r2SCAN+rVV10 run on monoclinic Na2ZnPO5H (space group No. 14) finished: net spin moment = 0.0 Bohr magnetons per atom
PBE run on Tl3TaS4 (space group R3c) finished: net spin moment = 0.0 Bohr magnetons per atom
PBE run on monoclinic SiO2 (space group No. 6) finished: net spin moment = 0.0 Bohr magnetons per atom
r2SCAN run on Ca (space group P4132) finished: net spin moment = 0.0 Bohr magnetons per atom
PBE run on orthorhombic bismuth bromide (BiBr3) (space group No. 74) finished: net spin moment = 0.0 Bohr magnetons per atom
r2SCAN run on Mn2NiAuSb2 (space group R3m) finished: net spin moment = 1.5 Bohr magnetons per atom
r2SCAN run on CoSbS (space group R3m) (remark: the magnetic order is undecided) finished: net spin moment = 0.0 Bohr magnetons per atom
r2SCAN run on rhombohedral Rh-Cu-Ga compound Rh5Cu2Ga3 (space group No. 166) finished: net spin moment = 0.0 Bohr magnetons per atom